First-principles data

At the HSE06 ΔSCF on r2SCAN geometries level, a Ga atom (neighbours O at 1.84, 1.88 and 1.88 Å; H at 1.58 Å; nearest metal Zn at 2.91 Å; 1.58 Å from the defect) at an O vacancy holding two H (charge 0; as two H on metals; the missing O was bonded to 1 In and 2 Ga; nearest metals Ga at 1.6 Å, In at 2.2 Å, Ga at 2.5 Å, Zn at 2.9 Å and Ga at 3.6 Å) in a-InGaZnO4 at a low density of 5.53 g/cm³ (remark: not checked against measurements; a learned potential made the glass) shows a Ga 2p core-level shift (CLS) from the mean Ga binding energy in the pristine film of -0.04 eV.